compound; symmetry; system; functional; remark; energy relative to the ferromagnetic start [meV per Co atom]
GeCo; Pm-3m; spins alternating (001) planes; GGA-PBEsol; doubtful: it includes the strain energy of another functional's geometry; 26.25
fcc Co; -; no spin; WC; doubtful: it includes the strain energy of another functional's geometry; 177.8